DFT results

AuAl2 (Fm-3m), Co migration by the vacancy mechanism, on Al's site, paired with a vacancy of Al by RPBE on r2SCAN geometries => magnetic moment of Co at the transition state 0.55 μB
ruthenium (Ru) (P6₃/mmc, #194), foreign Co atom on the (0001) crystal face, unreconstructed stepped (011̄9) slab, A- and B-type steps alternating, terraces 10.5 Å wide on average, Co impurity on an outermost-layer Ru site at the inner corner of the B step (close-packed, triangular microfacet), 8.1 Å of step per impurity by LDA on rescaled PBEsol geometries => Co site moment, m(Co) 0.0 μB
trinickel silicide (Ni₃Si) (Pm3̄m, #221), substitutional cobalt on the nickel site (Co_{Ni}) by RPBE on r2SCAN geometries => Co site moment, m(Co) 0.2 μB